{"compound": "Al4La4SSe", "space_group": "C2/m, No. 12", "method": "HISS+SOC", "calculated band gap E_g [eV]": 0.00}
{"compound": "Y3Co2Ga", "space_group": "P4/mmm", "system": "-2.25% biaxial strain in the (001) plane", "method": "DFT-HSE06", "atomic volume [Å³ per atom]": 20.8}
{"compound": "As2Cs2Na3Rb", "space_group": "R-3m, No. 166", "method": "DFT-PBEsol", "atomic volume [Å³ per atom]": 38.7}
{"compound": "1T-NbSe2", "space_group": "P-3m1, No. 164", "system": "sheared by +3.6% between the [11-20] and [0001] axes", "observed": "unstrained NbSe2 (trigonal prismatic polymorph): band gap = 0 eV (a metal, no gap)", "method": "GFN1-xTB (tight binding)", "calculated band gap E_g [eV]": 0.00}
{"compound": "Hf2Cd", "space_group": "I4/mmm", "system": "on the lattice of Hf2Sb", "method": "DFT-r2SCAN", "average nearest-neighbor distance ⟨d_NN⟩ [angstrom]": 3.048, "average Cd-site bond length (10 nearest neighbors) [angstrom]": 3.077}
{"compound": "La6N2O2SSe3", "space_group": "Cm, No. 8", "method": "SevenNet-0 (machine-learned potential)", "atomic volume [Å³ per atom]": 24.0}
{"compound": "TiAgAl2", "space_group": "Fm-3m", "method": "DFT-r2SCAN", "atomic volume [Å³ per atom]": 16.1}
{"compound": "PtAu2Cu", "space_group": "Cmmm", "method": "DFT-r2SCAN", "atomic volume [Å³ per atom]": 15.6}